First-principles data

[HSE06 on r2SCAN geometries] amorphous InGaZnO4 cooled from the melt at 3 K/ps, O atom (bonded to 2 In and 2 Zn at 1.96 to 2.41 Å), quenched structure 2, no defects (remark: such values missed their lab check; a learned potential made the glass): ¹⁷O NMR quadrupolar coupling parameter C_Q = 2.58 MHz